Task: estimate the PET-OMat-S (machine-learned potential) result for ordered In0.8Al0.2P [R3m].
Answer: bulk modulus 62 GPa

Task: estimate the PET-OMAD-S+D3(BJ) (machine-learned potential) result for β-Cl2Mg [P-3m1].
Answer: bulk modulus 32 GPa